First-principles data

A surface Rh atom (bonded to 9 Rh, and to O and Ru of the adsorbate; 0.1 Å above the adsorbate-free surface's top heavy atom) beside reacted RuO4 (split into O3Ru (on Rh) and O (on Rh)) on clean (111) surface of rhodium (coverage = 1.01/nm2) was studied in r2SCAN+rVV10 (remark: other products may be lower), where its shortest bond length Rh-Rh equals 2.67 Å, its longest bond length Rh-Rh equals 2.80 Å, its bond length Rh-O (to the adsorbate) equals 2.01 Å and its bond length Rh-Ru (to the adsorbate) equals 2.62 Å.